DFT results

Formula & Space group & Case & Functional & Remark & Result & experimental value \\
\hline
orthorhombic Sr₂FeO₃(010) surface & #71 & 7.6 Å thick film & r²SCAN+rVV10 & - & surface energy 1.20 J/m2 & - \\
tetragonal Ti₄AuIn₃ & #123 & Zn at the In position (Zn_In) (site 2 of 2), on 1 of 12 sublattice sites & r2SCAN & - & lattice constant a 2.960 Å; lattice constant c 16.57 Å; mean distance from the doped site to its 12 nearest neighbours 2.932 Å; change in volume per atom -1.224 % & - \\
orthorhombic CoVO₄(100) surface & #63 & 8.1 Å thick film & HISS & doubtful & net magnetic moment 0.22 μB/atom & - \\
triclinic ZnVO₃(001) surface & #2 & 5.0 Å thick film & r²SCAN+rVV10 & doubtful: it includes the strain energy of another functional's geometry & surface energy 0.63 J/m2 & - \\
zinc-blende BP & F-43m & (110) surface, 4.8 Å film & r2SCAN & - & mean distance to the nearest neighbour 1.922 Å; distance between the film's outermost nuclei 3.522 Å; shortest distance between two atoms 1.913 Å & - \\
orthorhombic ScPt₂Si & #63 & - & PET-OMAD-S (machine-learned potential) & - & formation energy -1.19 eV/atom & - \\
monoclinic WSTe & #6 & - & sX-LDA & - & theoretical band gap 0.95 eV & - \\
HfRh4NiZn2 & P4/mmm & neutral Zn-on-Rh antisite, 32-atom cell & r2SCAN & - & mean outward shift of the defect site's first shell of neighbours 0.003 Å; largest shift of a host atom 0.042 Å & - \\
rhombohedral germanium(II) selenide (GeSe) & #166 & - & HSE06 & - & theoretical band gap 0.23 eV & GeSe (orthorhombic): band gap 1.2 eV (approximate value) \\
trigonal Ru₂Ni₅Ge₂Si₂ & #156 & - & HSE06 & - & density of states within about 0.4 eV of the Fermi level 0.304 states/eV per atom & - \\
Co2Pd3Ni3 & Cm & Cu substituting for Pd (next to 4 Co, 5 Ni and 3 Pd), 1 in 9 & HISS & doubtful: the cells may be in different spin or electronic states, so their differences needn't come from the stated change & density of states within about 0.4 eV of the Fermi level 0.251 states/eV per atom; spin polarisation near the Fermi level -15.21 %; net spin moment of the cell 21.14 μB; largest spin moment on one atom 2.061 μB & - \\
orthorhombic In₄GaAs₂Sb₃(100) surface & #44 & 8.9 Å thick film & HISS & - & ionization energy 5.18 eV & - \\